First-principles data

Compound	Symmetry	Case	Functional	Remark	Result
hexagonal LiTcO4·3H2O	P63mc	holes	HSE06+SOC	The holes are so heavy that they may hop rather than move in bands, which the calculation assumes	300 K Seebeck coefficient when doped to 1e+18 carriers per cubic centimeter 852 μV/K; 300 K Seebeck coefficient when doped to 1e+19 carriers per cubic centimeter 654 μV/K; 300 K Seebeck coefficient when doped to 1e+20 carriers per cubic centimeter 455 μV/K; 300 K Seebeck coefficient when doped to 1e+21 carriers per cubic centimeter 252 μV/K
monoclinic Hf2Na5F13	C2/m	substitutional Nb impurity at the Hf site, in the growth environment that most promotes this defect	r²SCAN with HSE06 band edges	-	charge-state +1 formation energy (EF at the VB maximum) -5.45 eV; charge-state 0 formation energy (EF at the VB maximum) 0.05 eV; charge-state -1 formation energy (EF at the VB maximum) 7.17 eV
orthorhombic CrRb2Cl4F2	Fmmm	-	r²SCAN+SOC	-	Cr orbital moment for magnetization along the a axis -0.033 μ_B
monoclinic Na3BP2	P21/c	B interstitial	r²SCAN with HSE06 band edges	further charges may be stable	E(3+/2+) - E_VBM 0.04 eV; E_CBM - E(3+/2+) 2.57 eV; E(2+/+) - E_VBM 0.17 eV; E_CBM - E(2+/+) 2.44 eV; E(0/-) - E_VBM 1.34 eV; E_CBM - E(0/-) 1.27 eV
orthorhombic Au2Pd6Ni	Fmmm	-	r2SCAN meta-GGA	-	electric field gradient Vzz at Ni 2.43 ×10²¹ V/m²; asymmetry parameter η of the Ni EFG tensor 0.37; magnitude of CQ(Ni) 9.50 MHz; frequency of the uppermost Ni NQR line 4.86 MHz; electric field gradient Vzz at Au -4.36 ×10²¹ V/m²; asymmetry parameter η of the Au EFG tensor 0.10
FeNi12Ge3	P4/mmm	-	r²SCAN+SOC	-	mL(Fe) with spins along the c direction 0.050 μ_B; Fe orbital moment for magnetization along the a axis 0.048 μ_B
tetragonal Ga6IrSr	P4/mmm	-	r2SCAN meta-GGA	-	magnitude of CQ(Ir) 73.6 MHz; frequency of the uppermost Ir NQR line 36.8 MHz
triclinic C16H15ClN4O2	P-1	-	r²SCAN+rVV10 shifted to the HSE06 gap	-	V-number 3.6
tetragonal ULi4O5	I4/m	substitutional Nb impurity at the U site, in the growth environment that most promotes this defect	r²SCAN with HSE06 band edges	-	charge-state 0 formation energy (EF at the VB maximum) 1.48 eV; charge-state -1 formation energy (EF at the VB maximum) 2.62 eV
monoclinic Sn2Ba6N	P21/c	-	r2SCAN meta-GGA	-	Nv at 300 K 5.3e+18 cm^-3
CsCl-type BiU	-	-	r²SCAN+rVV10	-	E_hull 109 meV per atom
monoclinic YBS3O12	C2/c	substitutional Zr impurity at the Y site	r²SCAN with HSE06 band edges	-	number of singly occupied orbitals in the -1 charge state 2
rhombohedral ZrMgN2	R-3m	substitutional Nb impurity at the Zr site, in the growth environment that most promotes this defect	r²SCAN with HSE06 band edges	-	defect formation energy with EF halfway between the VBM and CBM -0.46 eV
Rb8Br3Cl4	C2/m	-	r²SCAN+rVV10 shifted to the HSE06 gap	-	long-wavelength index of refraction 1.83; high-frequency relative permittivity 3.36; index of refraction at 589 nm 1.40; long-wavelength birefringence 0.067; birefringence at 589 nm 0.258; lowest photon energy with direct absorption coefficient α_dir ≥ 1 μm⁻¹ 0.85 eV
orthorhombic CuYBaTe2S	Cmcm	-	r²SCAN+SOC	The undoped crystal's own electrons and holes change the coefficient by 10 μV/K or more up to 10¹⁹ per cm³ at 900 K, and the second set's often at heavier doping and lower temperature too. Those values hang on the gap, and on giving electrons and holes the same relaxation time. r2SCAN usually makes a gap too narrow. HSE06 gives these bands a gap of 1.06 eV	σa/τ (undoped, 300 K) 3.4e-06 ×10¹⁸ per Ω m s; ratio of b-axis electrical conductivity to relaxation time at 300 K without doping 1.6e-06 ×10¹⁸ per Ω m s
PrCrO4	I41/amd	-	HSE06 hybrid DFT	4f moments left out	maximum absolute site-projected moment within Cr spheres 0.76 μ_B
CaBi(BO3)2	R-3	-	r2SCAN meta-GGA	-	average volume per atom 12.2 Å^3/atom
Y4Ag3Au2	P-3m1	-	r2SCAN meta-GGA	-	electric field gradient Vzz at Au 6.08 ×10²¹ V/m²; asymmetry parameter η of the Au EFG tensor 0.00; magnitude of CQ(Au) 80.4 MHz; frequency of the uppermost Au NQR line 40.2 MHz
rhombohedral GaInZnO4	R3m	substitutional Mn impurity at the Zn site	r²SCAN with HSE06 band edges	this method failed its lab check on such levels	E(3+/2+) - E_VBM 0.96 eV
tetragonal Ru2MoV3	P4/mmm	-	r²SCAN+SOC	-	Ru orbital moment for magnetization along the a axis 0.009 μ_B
orthorhombic La3NSe3	Pnma	-	r²SCAN+rVV10 and r²SCAN	-	polaron-renormalized hole effective mass 1.2 mₑ
tetragonal Ru5Ta3B2	P4/mbm	holes	HSE06+SOC	-	300 K Seebeck coefficient when doped to 1e+21 carriers per cubic centimeter -8 μV/K
trigonal MnLiTeO6	P312	-	HSE06 hybrid DFT	-	calculated band gap Eg 0.23 eV
monoclinic HfLi2O3	C2/c	substitutional Nb impurity at the Hf site, in the growth environment that most promotes this defect	r²SCAN with HSE06 band edges	-	charge-state +1 formation energy (EF at the VB maximum) -3.45 eV; charge-state 0 formation energy (EF at the VB maximum) 0.98 eV; charge-state -1 formation energy (EF at the VB maximum) 5.79 eV; charge-state -2 formation energy (EF at the VB maximum) 11.13 eV; charge-state -3 formation energy (EF at the VB maximum) 17.27 eV